First-principles data

crystal & case & method & remark & result \\
\hline
H$_{3}$PO$_{4}$-induced Ga–O cleavage of Ga(OH)$_{2}$(H$_{2}$O)–OIn(OH)$_{2}$(H$_{2}$O) in the aqueous phase (cluster representing an oxide of In, Ga, Zn or Sn, such as IGZO or ITO) & 3 further explicit waters, etchant at 1 mol/L, a path on which the metal first binds the new group & r²SCAN-D4/SMD//B3LYP-D4 & this method missed its lab check; the change with temperature is unreliable; the metal has fewer neighbors than in many solids, so may react far more easily than its film; the metal may hold too few waters; ωB97M-V's barriers on metals are below measured ones; forms with a further bridge, which can be much lower, were left out & log10 of the Eyring rate constant per bond (s⁻¹) at 80 °C and 1 M etchant 6.5; log10 of the Eyring rate constant per bond (s⁻¹) at 160 °C and 1 M etchant 7.8 \\
CH$_{2}$CCH* → CH$_{2}$C* + CH* on Pt(111) & - & harmonic transition-state theory on rev-vdW-DF2 & this method missed its lab check on barriers; the barrier may be far too high, as the top wasn't joined to the reactant; no saddle, as the path falls straight to the products & log10(k$_{f}$/s⁻¹) at 200 °C 1.9; log10(k$_{f}$/s⁻¹) at 300 °C 3.8; log10(k$_{f}$/s⁻¹) at 400 °C 5.2; lg(k$_{rev}$/s⁻¹) at 300 °C, site-normalised, unit coverages -1.7 \\